Computed values

DD-RSH-CAM predicts that Mn on In's site in zinc-blende InSb in F-43m (remark: this charge state isn't settled) has a distance between Mn and its nearest neighbor Sb in the -1 charge state of 2.76 Å and a Mn off-site displacement, q = -1 of 0.09 Å.